## monoclinic ZrO2 in P21/c, Hf on Zr's site next to Y on Zr's site, charge -1
r2SCAN results
remark: such values missed their lab check, which had only other elements
initial-state Zr 3d binding-energy shift from the perfect crystal (one atom 3.1 Å from the defect's centre): -0.28 eV
initial-state Zr 3d binding-energy shift from the perfect crystal (one atom 4.3 Å from the defect's centre): -0.25 eV